Calculated properties

Zr2OsSi2 [C2/m]; r²SCAN; mean distance from the Os site to its 4 nearest neighbours 2.393 Å